Ba3Al4 in Immm by PET-MAD-S 1.6 (machine-learned potential) (remark: without LO-TO splitting) => highest Γ-point phonon frequency 284 cm⁻¹
Zn8NiP15 in P1 by SG4 => calculated energy gap between occupied and unoccupied states 0.000 eV
tetragonal Ba4MgIn intermetallic in P4/mmm by PET-MAD-S 1.6 (machine-learned potential) => E_f -0.2 eV/atom
Ru4CuAl5 intermetallic, thin film exposing the (110) face, ≈9-Å-thick layer, film plane {310} in the underlying cubic frame, outermost Ru exchanged for Ir by HSE => calculated bandgap energy 0.0 eV